Calculations on CoSi in C2/m, monoclinic with DFT-r2SCAN yield a density of 6.269 g/cm³, a mean distance to the nearest neighbour of 2.307 Å, a lattice constant a of 10.87 Å, a lattice constant b of 3.634 Å, a lattice constant c of 4.764 Å and a β of the conventional cell of 101.6 °. Measurements on CoSi (cubic, P213) find a density of 6.65 g/cm³.